When GaScO3 (R-3c) is calculated with DFT-r2SCAN, the elastic modulus C13 is 92.49 GPa, the elastic modulus C33 is 187.9 GPa, the elastic modulus C44 is 70.57 GPa, the Poisson's ratio (Hill) is 0.296, the longitudinal wave speed cL in a polycrystal is 7.477 km/s and the transverse acoustic velocity vT in polycrystalline form is 4.027 km/s.

When hexagonal Nb₂AsP (P6̄m2) is calculated with DFT-PBEsol, the elastic modulus C13 is 150.7 GPa, the elastic modulus C33 is 386.3 GPa, the elastic modulus C44 is 191.3 GPa, the Drude plasma energy ħω_p averaged over directions is 2.063 eV, the in-plane Drude plasma frequency is 1.695 eV and the Drude plasma energy ħω_p along the c axis is 2.651 eV.